| formula | space group | functional | mean nearest-neighbour (NN) distance of tungsten for a coordination number of 6 [Å] |
|---|---|---|---|
| W3SiO8 | Immm, orthorhombic | r2SCAN meta-GGA | 2.029 |